Calculated properties

formula & system & theory & remark & lower limit of log10 of the uptake rate on oxidised W over that on SiO2 (250 °C) & lower limit of log10 of the uptake rate on oxidised W over that on SiO2 (400 °C) & lower limit of log10 of the uptake rate on oxidised W over that on SiO2 (550 °C) & upper limit of log10 of the uptake rate on oxidised W over that on SiO2 (250 °C) & upper limit of log10 of the uptake rate on oxidised W over that on SiO2 (400 °C) & upper limit of log10 of the uptake rate on oxidised W over that on SiO2 (550 °C) \\
\hline
amorphous WO3 with 4.1 OH per nm² (a model of tungsten's native oxide) versus amorphous SiO2 with 4.1 OH per nm² & initial uptake of MoCl5 with no inhibitor, precursor at 10 Pa & transition-state theory on optB88-vdW//r²SCAN+rVV10 (no better than guessing on published processes) & r2SCAN+rVV10 missed its lab check on sticking probabilities; first steps on ideal surfaces, not a film's selectivity; one patch of a glass that a learned potential made; the limits are for a further step that takes 1 s or no time; the slab has a lower form; this approach missed its lab check on selectivity; uptake on SiO2 may be too low; uptake on oxidised W may be too low & -1.9 & -1.8 & -1.5 & 0.0 & 0.4 & 0.7 \\